DFT results

Hf3Se3S2Te in P1 | r²SCAN+rVV10 | calculated band gap 0.7 eV
Pb2MgS2Se in I4/mmm | DFT-r2SCAN | density 6.470 g/cm³ | mean distance to the nearest neighbour 2.711 Å | lattice constant a 4.135 Å | lattice constant c 17.46 Å | mean distance from the Mg site to its 6 nearest neighbours 2.801 Å
NaGaSe2 in I-42d, No. 122 | DFT-r2SCAN | static permittivity 9
Ag2TlBSe4 in I-4, No. 82 | MACE-MPA-0 (machine-learned potential) | lowest optical phonon at the zone centre (negative if imaginary) 31.62 cm⁻¹
Sc4Au3In in R-3m, No. 166, -2% equibiaxial strain in (10-10) | DFT-r2SCAN | strain normal to the (10-10) plane 2.210 %
BaLiMg2 in P4/mmm, No. 123 | DFT-PBEsol | density 2.546 g/cm³ | mean distance to the nearest neighbour 3.454 Å | lattice constant a 5.845 Å | lattice constant c 3.683 Å | mean distance from the Li site to its 8 nearest neighbours 3.454 Å
Cu2InGaS4 in I-4, +3.6% shear strain between [001] and [110] | HISS | calculated band gap 2.3 eV
ordered MgSi0.5Ge0.5As2 in I-4, No. 82 | DFT-HSE06 | calculated band gap 1.9 eV
YCuPdIn in F-43m | PET-OMat-S (machine-learned potential) | longitudinal speed of sound in a polycrystal 3.664 km/s | transverse speed of sound in a polycrystal 1.275 km/s | elastic Debye temperature 161.1 K
Na2BiInTe4 in P2/m | DFT-HSE06 | calculated band gap 0.6 eV
MnSiO3 (manganese metasilicate) in R-3, No. 148, +0.8% equibiaxial strain in (0001) | DFT-r2SCAN | largest spin moment on one atom 4.271 μB | energy relative to the unstrained cell 1.805 meV/atom | mean in-plane stress, positive in tension 3.792 GPa
Mg3Mn2FePt6 in Cmmm, No. 65 | DFT (LDA) (remark: not the ground state) | calculated band gap 0.0 eV
CaScCu2Si2 in P-3m1, No. 164 | MACE-MPA-0 (machine-learned potential) (remark: without LO-TO splitting) | top optical phonon 280 cm-1
Bi4SeTe5 in R-3m | DFT-HSE06 | calculated band gap 0.7 eV
cubic zinc selenide, -2% equibiaxial strain in (110) | DFT (LDA) | calculated band gap 1.3 eV; vs experiment: unstrained ZnSe (F-43m): band gap 2.67 eV (300 K, direct)
Cu3Au-type Ni3Sn, [001] axis strained uniaxially by -0.8% | DFT-HSE06 | lowest optical phonon at the zone centre (negative if imaginary) 143.3 cm⁻¹
Na2HOCl in P21/m, No. 11 | HSE06+BSE | binding energy of the lowest direct exciton 1.062 eV | energy of the lowest bright exciton 4.595 eV | refractive index at 589 nm with excitons 1.659
Dy2CuAu in Fm-3m, +4.5% shear strain between [110] and [001] | DFT-PBEsol | mean distance to the nearest neighbour 2.960 Å | shortest distance from Au to its first shell of neighbours 2.971 Å | longest distance from Au to its first shell of neighbours 3.085 Å
ordered Si0.5Ge0.125Sn0.375 in R3m, No. 160, -1% equibiaxial strain in (0001) | PET-OMAD-S (machine-learned potential) | energy relative to the unstrained cell 1.622 meV/atom | mean in-plane stress, positive in tension -1.056 GPa
MgLa2SnO6 in R-3, No. 148, [0001] axis strained uniaxially by +2.4% | DFT-r2SCAN | volume 13 Å³/atom
ordered PbS0.4Se0.2Te0.4 in C2/m, No. 12 | SOGGA | calculated band gap 0.4 eV
ordered Hf3Te0.5Se1.5 in Amm2, No. 38, +1.5% (001) biaxial strain, out-of-plane dimension fixed | DFT (LDA) | calculated band gap 0.0 eV
ScZn3InO6 in R3m, No. 160, P = 8 GPa | DFT-r2SCAN | lattice constant a 3.311 Å | lattice constant c 41.09 Å | density 5.770 g/cm³ | mean distance to the nearest neighbour 1.959 Å | shortest distance from O to its first shell of neighbours 1.910 Å | longest distance from O to its first shell of neighbours 2.169 Å
BeCd2Se3 in P3m1, No. 156 | r²SCAN+D3(BJ)-ATM | hole mass (harmonic mean over directions) 0.357 m_e
PdNiTe4 in P2/m | DFT (LDA) | density of states within about 0.2 eV of the Fermi level 0.455 states/eV per atom
ordered Ge0.5Si0.5SSe in C2, No. 5 | GLLB-SC | calculated smallest direct gap 3.263 eV
ordered LiZnAs0.75P0.25 in Cm, No. 8 | MACE-MPA-0+D3(BJ) (machine-learned potential) | bulk modulus 71 GPa
CrRh4 in I4/m, No. 87, [100] axis strained uniaxially by +1% | rev-vdW-DF2 | calculated band gap 0.0 eV
HfSnSe2Te2 in P-3m1 | HSE06+D3(BJ) (remark: without LO-TO splitting) | top optical phonon 256 cm-1
SrPt2Cd3 in P6/mmm, No. 191 | DFT-PBEsol | bulk modulus 90 GPa
Rb5HBr3F in Cm, No. 8 | PBEsol+D3(BJ) | hole mass (harmonic mean over directions) 6.275 m_e
BiSbSTe2 in Cm, No. 8, [010] axis strained uniaxially by +2% | r²SCAN+D3(BJ) | volume 31 Å³/atom